Simulation summary

Within DFT (r2SCAN), TiVC (space group I-42d) is found to have a mean interband ε2 from 800 to 2500 nm of 32.
MgScInS4 (space group Imma) was studied in DFT (r2SCAN), where its distance to the next valence band equals 0.00 eV.
Within DFT (r2SCAN), Ir5Pt (space group P4/mmm) is found to have a permittivity at 633 nm (ε1) of -25 and a permittivity at 633 nm (ε2) of 34.
La2CuAu (space group P21/m) was studied in DFT (r2SCAN), where its mean Bader charge (La) equals 1.34 e, its mean Bader charge (Cu) equals -1.03 e and its mean Bader charge (Au) equals -1.66 e.
Within DFT (r2SCAN), Nb2MoIr (space group P4/mmm) is found to have an absorption of a small sphere in water (400 to 700 nm) of 9.9 μm²/μm³ and an absorption of a small sphere in water (700 to 1350 nm) of 2.9 μm²/μm³.
Within r2SCAN+U, FeOF (iron(III) oxyfluoride) (space group P41212) is found to have a net moment of 0.0 μB per atom.
Within DFT (r2SCAN), Y2Au2Al (space group P4/mbm) is found to have a states at the Fermi level of 0.65 per eV per atom.
Within DFT (r2SCAN), Ca2AgZn16 (space group R3m) is found to have an interband ε2 (3 eV) of 13 and an interband ε2 (5 eV) of 4.1.
CoPdTe4 (space group C2/m) was studied in r2SCAN+rVV10, where its volume equals 24 Å³ per atom.
KVS3 (space group P21/m) was studied in r2SCAN+rVV10, where its absorption of a small sphere in water (400 to 700 nm) equals 14 μm²/μm³ and its absorption of a small sphere in water (700 to 1350 nm) equals 4.0 μm²/μm³.
Within r2SCAN+U+rVV10, Mn2I3Cl (space group C2/m) is found to have a hole mass (along b) of 0.33 m_e and a hole mass (at 11° from c) of 36 m_e.
Within hybrid DFT (HSE06), CuScSnSe3 (space group P21/m) is found to have a calculated least direct gap of 1.86 eV, a calculated band gap with spin-orbit coupling of 1.33 eV and a calculated least direct gap with spin-orbit coupling of 1.79 eV.
Within hybrid DFT (HSE06), Y2CuO4 (space group Cmce) is found to have a sizes of the largest moments within atomic spheres (Cu) of 0.66 μB.
Within DFT (r2SCAN), Y6InAl5 (space group Immm) is found to have an interband ε2 (0.5 eV) of 4.1, an interband ε2 (0.75 eV) of 9.9, an interband ε2 (1 eV) of 15, an interband ε2 (1.25 eV) of 34, an interband ε2 (1.5 eV) of 42 and an interband ε2 (2 eV) of 30.
Rh5Zn2Al (space group I4/mmm) was studied in DFT (r2SCAN), where its absorption of a small sphere in water (400 to 700 nm) equals 12 μm²/μm³ and its absorption of a small sphere in water (700 to 1350 nm) equals 3.0 μm²/μm³.
Within DFT (r2SCAN), K6HF5 (space group C2/m) is found to have a nearest neighbours (K–F) of 2.63 Å and a nearest neighbours (K–H) of 2.72 Å.
Within DFT (r2SCAN), Dy3Se4 (space group I-43d) is found to have a mean Bader charge (Dy) of 1.79 e and a mean Bader charge (Se) of -1.34 e.
Within DFT (r2SCAN), Ti3Ni2In3 (space group P-62m) is found to have a field gradient Vzz (Ti) of 3.71 ×10²¹ V/m², a field gradient's asymmetry (Ti) of 0.65, a quadrupole coupling size (Ti) of 22.2 MHz, a highest NQR line (Ti) of 4.54 MHz, a field gradient Vzz (Ni) of 1.21 ×10²¹ V/m² and a field gradient's asymmetry (Ni) of 0.00.
La8In2Al (space group C2/m) was studied in DFT (r2SCAN), where its resistivity times mean free path along worst axis equals 32.7 ×10⁻¹⁶ Ω m² and its spin polarisation of current equals 1 %.
Within DFT (r2SCAN), CsRbAt2O6 (space group Pm) is found to have a hole mass (at 3° from c) of 0.38 m_e, a hole mass (at 3° from the normal to the bc plane) of 0.45 m_e and a hole mass (along b) of 0.54 m_e.
AgBiO2 (space group P21/m) was studied in r2SCAN+rVV10, where its electron mass within layers equals 0.53 m_e, its electron density of states mass equals 0.47 m_e, its effective density of conduction states at 300 K equals 8.1e+18 per cm³, its distance to the next conduction band equals 1.47 eV, its hole mass equals 1.4 m_e and its hole mass within layers equals 1.1 m_e.
La3Mo2N6 (space group I4/mmm) was studied in DFT (r2SCAN), where its energy of formation equals -1.3 eV per atom.
Within r2SCAN+rVV10, AgC2N3 (space group P3121) is found to have a gap slope with pressure of -144 meV/GPa, a calculated gap slope with log volume of 3.02 eV, a calculated least direct gap slope with log volume of 3.02 eV and a hydrostatic bulk modulus of 21.0 GPa.
CsBa2Al2F11 (space group I4/mmm) was studied in DFT (r2SCAN), where its field gradient Vzz (Cs) equals -2.88 ×10²¹ V/m², its field gradient's asymmetry (Cs) equals 0.00, its quadrupole coupling size (Cs) equals 0.239 MHz, its highest NQR line (Cs) equals 0.051 MHz, its field gradient Vzz (Ba) equals -0.81 ×10²¹ V/m² and its field gradient's asymmetry (Ba) equals 0.00.